Computed values

Calculations on P on Si's site next to interstitial O in 4H-SiC [P63mc] (4H polytype, charge 0, spin 1/2, on the hexagonal site of Si, about Cs symmetry, nucleus: C with 1 P at 1.81 Å and 3 Si at 1.90 Å, 1.81 Å from the atom with the most spin, mean of 2 alike) with HSE (remark: this charge is never the stable one) yield a smallest-magnitude principal value of the ¹³C hyperfine tensor of 53.0 MHz, a middle principal component of the carbon-13 HFC tensor (ordered by magnitude) of 53.7 MHz, a principal ¹³C hyperfine coupling constant of largest magnitude of 63.3 MHz and a part of the ¹³C hyperfine constant a_iso due to core-electron spin polarization of -1.43 MHz.